Simulation summary

Compound, Symmetry, Method, Remark, Net moment [μB per atom], experiment
Cd3KRh, "Imma, No. 74", r²SCAN+rVV10, -, 0.00, -
Ba2SnTe3, "C2/c, No. 15", r²SCAN+rVV10, -, 0.00, -
Cu12NO16P3, "P3m1, No. 156", r²SCANh, -, 0.00, -
In7O28SbSi8, "C2, No. 5", r²SCANh, -, 0.00, -
wurtzite InP, P63mc, HSE06, -, 0.00, -
BCNb2, "Cmcm, No. 63", r²SCAN+rVV10, -, 0.00, -
CuPSiZr, "P4/nmm, No. 129", r²SCAN, -, 0.00, -
Ca4Fe9O17, "C2, No. 5", r²SCAN, the magnetic order is undecided, 0.47, -
O32V25, "P1, No. 1", r²SCAN+U, -, 0.00, -
spinel cobalt ferrite, -, r²SCAN+U, -, 1.00, "saturation moment per atom 0.529 μB (inverse spinel, extrapolated to 0 K)"
SeSn2Te2, "Pnma, No. 62", HSEsol, -, 0.00, -
AlAu2Pd6, "C2/m, No. 12", r²SCAN, -, 0.00, -